We ran HSE06 (relaxed in HSE06) on fluorine substituting for oxygen in amorphous indium gallium oxide with In:Ga = 2:1 (at an O site originally bonded to In at 2.08 Å, In at 2.14 Å, In at 2.15 Å, In at 2.40 Å) (remark: a learned potential made the glass; not checked against measurements; one site in one model) and found that its Fermi level, counted upwards from the conduction band minimum, at which the ion takes two electrons and parts into a neutral O vacancy and a distant ion (charge +1) is 0.95 eV.

We ran HSE06 hybrid DFT on fluorine substituting for oxygen in amorphous indium gallium oxide with In:Ga = 3:1 (at an O site originally bonded to In at 2.06 Å, In at 2.07 Å, In at 2.10 Å) (remark: a learned potential made the glass; not checked against measurements; one site in one model) and found that its Fermi level, counted upwards from the conduction band minimum, at which the ion takes two electrons and parts into a neutral O vacancy and a distant ion (charge +1) is 1.06 eV.